{"formula": "monoclinic CaLa8Co2", "sg": "C2/m", "xc": "r²SCAN", "real part of the dielectric function at 633 nm": -6.1, "imaginary permittivity ε″ at 633 nm": 24}
{"formula": "hexagonal PuAlSiH", "sg": "P-6m2", "xc": "r²SCAN", "real part of the dielectric function at 633 nm": 11, "imaginary permittivity ε″ at 633 nm": 15}
{"formula": "orthorhombic Rh2HfGe", "sg": "Cmcm", "xc": "r²SCAN", "real part of the dielectric function at 633 nm": 7.3, "imaginary permittivity ε″ at 633 nm": 17}
{"formula": "orthorhombic Sr4PdGa3", "sg": "Pmm2", "xc": "r²SCAN", "real part of the dielectric function at 633 nm": -3.4, "imaginary permittivity ε″ at 633 nm": 10}
{"formula": "trigonal HfZrBiSb", "sg": "P-3m1", "xc": "r2SCAN+rVV10", "real part of the dielectric function at 633 nm": 2.6, "imaginary permittivity ε″ at 633 nm": 16}
{"formula": "tetragonal Ba2In4Sn3Ge", "sg": "P-4m2", "xc": "r²SCAN", "real part of the dielectric function at 633 nm": 4.5, "imaginary permittivity ε″ at 633 nm": 25}
{"formula": "monoclinic Ca2Ir2Ga3Al", "sg": "Cm", "xc": "r²SCAN", "real part of the dielectric function at 633 nm": -9.4, "imaginary permittivity ε″ at 633 nm": 13}
{"formula": "hexagonal ScMgPd", "sg": "P-62m", "xc": "r²SCAN", "real part of the dielectric function at 633 nm": -10, "imaginary permittivity ε″ at 633 nm": 12}
{"formula": "orthorhombic Sr3Rh2", "sg": "Cmmm", "xc": "r²SCAN", "real part of the dielectric function at 633 nm": 1.0, "imaginary permittivity ε″ at 633 nm": 16}
{"formula": "orthorhombic SrPdGe2", "sg": "Cmcm", "xc": "r²SCAN", "real part of the dielectric function at 633 nm": -2.3, "imaginary permittivity ε″ at 633 nm": 10}
{"formula": "BaCuSn2", "sg": "Cmcm", "xc": "r²SCAN", "real part of the dielectric function at 633 nm": 1.1, "imaginary permittivity ε″ at 633 nm": 15}
{"formula": "rhombohedral Cr3Fe2Si2", "sg": "R3m", "xc": "r²SCAN", "real part of the dielectric function at 633 nm": 15, "imaginary permittivity ε″ at 633 nm": 32}